{"formula": "Be-doped wurtzite Zn0.67Mg0.33O with Be on 4.17% of cation sites", "case": "no applied stress, one SQS realization with cell contents Zn30Mg16Be2O48", "xc": "r²SCAN", "remark": "not checked against measurements", "thickness-mode electromechanical coupling coefficient kt² [%]": 11.4}